## Al5N3O3 (space group Pmm2)
LAK results
remark: doubtful: it includes the strain energy of another functional's geometry
formation enthalpy: -2.30 eV/atom

## W₆PtNi (space group No. 123)
r²SCAN results
mean atomic volume: 15.2 Å³/atom

## LuAgO₂ (space group No. 194), +3.38% shear, axes [0001] and [11̄00]
GGA-PBEsol results
strain energy: 0.555 meV per atom
stress in shear: 0.343 GPa

## V₂MoSn (space group No. 40), (010) plane strained biaxially by +1.5%
GGA-PBEsol results
strain energy: 6.243 meV per atom
average in-plane normal stress (+ tensile, − compressive): 4.364 GPa